[rev-vdW-DF2] rhombohedral Sb4Se3 (R-3m), -1.5% biaxial strain parallel to (0001): elastic strain energy = 3.129 meV/atom, half-trace of the in-plane stress tensor (compression negative) = -1.173 GPa